{"formula": "Cd₂MnO₄", "sg": "#141", "xc": "r²SCAN+U", "computed band gap [eV]": 0.00}